Calculated properties

Compound	Symmetry	System	Functional	Work function [eV]
La3InSn3	C2/m	(100) surface, 11.4 Å film	r²SCAN+D3(BJ)	3.10